Gd₂Ti₄O₁₁(100) surface (C2/c), outermost layer O, subsurface Gd by DFT (r2SCAN) -> on-site magnetic moment μ of the outermost Gd atoms 6.81 Bohr magnetons